HISS gives interstitial-type O defect near the boundary of non-crystalline SiO2 on non-crystalline InGaZnO4 (1.7 Å into the amorphous InGaZnO4 from interface 2, bonded to 1 O at charge +2, bonded to 1 Ga + 1 In + 1 Zn at charge -2) (remark: one site in one model; shallow levels aren't counted) an equilibrium trap charge state with E_F at E_v of a-InGaZnO4 of 2 e and a stable charge state at the CBM of amorphous InGaZnO4 of -2 e.